DFT results

1. monoclinic Ba$_{7}$Pd$_{5}$ (No. 12): r2SCAN meta-GGA Ba–Pd nearest-neighbor distance 3.14 Å
2. Y3Bi2Se (Immm): r²SCAN+rVV10 Y–Se nearest-neighbor distance 2.97 Å, Y–Bi nearest-neighbor distance 3.07 Å
3. orthorhombic AlMg (No. 63): r2SCAN meta-GGA closest Al–Al contact distance 2.73 Å, Mg–Al nearest-neighbor distance 2.91 Å
4. monoclinic Cs$_{2}$Hg$_{2}$S$_{5}$Th (No. 13): r²SCAN+rVV10 Hg–S nearest-neighbor distance 2.38 Å, Th–S nearest-neighbor distance 2.80 Å, Cs–S nearest-neighbor distance 3.44 Å
5. monoclinic rubidium dihydrogen phosphate (No. 14): r2SCAN meta-GGA H–O nearest-neighbor distance 1.02 Å, P–O nearest-neighbor distance 1.51 Å, Rb–O nearest-neighbor distance 2.98 Å
6. hexagonal FeGa$_{5}$La$_{3}$ (No. 189): r2SCAN meta-GGA Fe–Ga nearest-neighbor distance 2.77 Å, closest Ga–Ga contact distance 2.87 Å, La–Fe nearest-neighbor distance 2.97 Å
7. C20H8N2S4 (P21): r²SCAN+rVV10 C–H nearest-neighbor distance 1.08 Å, C–N nearest-neighbor distance 1.33 Å, closest C–C contact distance 1.36 Å, C–S nearest-neighbor distance 1.72 Å
8. monoclinic Cu$_{4}$Ga$_{3}$Zn$_{2}$ (No. 12): r2SCAN meta-GGA closest Cu–Cu contact distance 2.41 Å, Cu–Ga nearest-neighbor distance 2.41 Å, Cu–Zn nearest-neighbor distance 2.46 Å
9. rhombohedral Y$_{2}$Zn$_{17}$ (No. 166): r2SCAN meta-GGA closest Zn–Zn contact distance 2.52 Å, Y–Zn nearest-neighbor distance 3.06 Å
10. orthorhombic Ge$_{3}$Pd$_{2}$Sr$_{3}$ (No. 63): r2SCAN meta-GGA Pd–Ge nearest-neighbor distance 2.54 Å, Sr–Ge nearest-neighbor distance 3.16 Å
11. RbTl2IrBr6 (Pmmn): r²SCAN+rVV10 Ir–Br nearest-neighbor distance 2.48 Å, Tl–Br nearest-neighbor distance 3.25 Å, Rb–Br nearest-neighbor distance 3.28 Å
12. triclinic HNaSe$_{2}$ (No. 1): r2SCAN meta-GGA H–Se nearest-neighbor distance 1.49 Å, closest Se–Se contact distance 2.38 Å, Na–Se nearest-neighbor distance 2.88 Å
13. orthorhombic BiK$_{2}$Li (No. 63): r²SCAN+rVV10 Li–Bi nearest-neighbor distance 2.74 Å, closest K–K contact distance 3.59 Å
14. monoclinic AuBaTe$_{3}$Y (No. 11): r²SCAN+rVV10 Au–Te nearest-neighbor distance 2.82 Å, Y–Te nearest-neighbor distance 3.02 Å, Ba–Te nearest-neighbor distance 3.47 Å
15. tetragonal B$_{2}$Ru$_{5}$SnY$_{2}$ (No. 127): r2SCAN meta-GGA Ru–B nearest-neighbor distance 2.23 Å, Ru–Sn nearest-neighbor distance 2.76 Å, Y–B nearest-neighbor distance 2.78 Å
16. monoclinic La$_{8}$SiZn$_{2}$ (No. 12): r2SCAN meta-GGA La–Zn nearest-neighbor distance 3.06 Å, La–Si nearest-neighbor distance 3.13 Å
17. triclinic C$_{8}$H$_{12}$BClN$_{4}$Se$_{2}$Zn (No. 2): r²SCAN+rVV10 C–H nearest-neighbor distance 1.08 Å, B–H nearest-neighbor distance 1.21 Å, C–N nearest-neighbor distance 1.35 Å, C–Se nearest-neighbor distance 1.87 Å, Zn–H nearest-neighbor distance 2.03 Å, Zn–Cl nearest-neighbor distance 2.23 Å
18. trigonal AcNp$_{2}$O$_{9}$Rb$_{3}$ (No. 164): r2SCAN meta-GGA Np–O nearest-neighbor distance 2.01 Å, Ac–O nearest-neighbor distance 2.47 Å, Rb–O nearest-neighbor distance 3.08 Å
19. cubic BaMg$_{3}$Pt (No. 221): r2SCAN meta-GGA Mg–Pt nearest-neighbor distance 2.58 Å, Ba–Mg nearest-neighbor distance 3.64 Å
20. Ta7Nb3 (P21/m): r2SCAN meta-GGA Ta–Nb nearest-neighbor distance 2.84 Å, closest Ta–Ta contact distance 2.85 Å
21. Ru2RhAl3 (Cmmm): r2SCAN meta-GGA Ru–Al nearest-neighbor distance 2.56 Å, Rh–Al nearest-neighbor distance 2.58 Å
22. monoclinic AsNi$_{3}$O$_{8}$V (No. 12): r²SCAN+U As–O nearest-neighbor distance 1.69 Å, V–O nearest-neighbor distance 1.70 Å, Ni–O nearest-neighbor distance 2.00 Å
23. monoclinic Ba$_{2}$Cl$_{8}$CsY (No. 10): r²SCAN+rVV10 Y–Cl nearest-neighbor distance 2.66 Å, Ba–Cl nearest-neighbor distance 3.04 Å, Cs–Cl nearest-neighbor distance 3.35 Å
24. Ba8P5H (I-4): r²SCAN+rVV10 Ba–P nearest-neighbor distance 3.13 Å, Ba–H nearest-neighbor distance 3.24 Å
25. rhombohedral Ni$_{3}$SSe$_{3}$V (No. 160): r2SCAN meta-GGA V–S nearest-neighbor distance 2.20 Å, Ni–S nearest-neighbor distance 2.22 Å, V–Se nearest-neighbor distance 2.34 Å
26. orthorhombic Au$_{2}$In$_{4}$Sc$_{5}$ (No. 55): r2SCAN meta-GGA Sc–Au nearest-neighbor distance 2.78 Å, Au–In nearest-neighbor distance 2.91 Å, Sc–In nearest-neighbor distance 3.08 Å
27. orthorhombic Au$_{10}$BiZn$_{2}$ (No. 69): r2SCAN meta-GGA Au–Zn nearest-neighbor distance 2.65 Å, closest Au–Au contact distance 2.80 Å, Au–Bi nearest-neighbor distance 3.14 Å
28. AgPb2PuO6 (R3): r2SCAN meta-GGA Pu–O nearest-neighbor distance 2.02 Å, Ag–O nearest-neighbor distance 2.33 Å, Pb–O nearest-neighbor distance 2.52 Å
29. cubic AlAu$_{2}$Ti (No. 225): r2SCAN meta-GGA Au–Al nearest-neighbor distance 2.78 Å, Au–Ti nearest-neighbor distance 2.78 Å
30. BaCaSiO4 (P2_1/m): r2SCAN meta-GGA Si–O nearest-neighbor distance 1.62 Å, Ca–O nearest-neighbor distance 2.35 Å, Ba–O nearest-neighbor distance 2.60 Å
31. Sr2CoPdIn4 (Amm2): r2SCAN meta-GGA Co–In nearest-neighbor distance 2.73 Å, Pd–In nearest-neighbor distance 2.80 Å, Sr–Pd nearest-neighbor distance 3.13 Å, Sr–Co nearest-neighbor distance 3.17 Å
32. monoclinic Ag$_{2}$Cl$_{6}$HgNa$_{2}$ (No. 12): r²SCAN+rVV10 Hg–Cl nearest-neighbor distance 2.60 Å, Ag–Cl nearest-neighbor distance 2.68 Å, Na–Cl nearest-neighbor distance 2.75 Å